Computed values

Crystal & Symmetry & Method & Alloy formation enthalpy from the R$\bar{3}$m parent compounds BaCaF$_{4}$ and SrCaF$_{4}$ [meV/atom] \\
\hline
BaSrCa2F8 & P2/m & GGA-PBEsol & 5.714 \\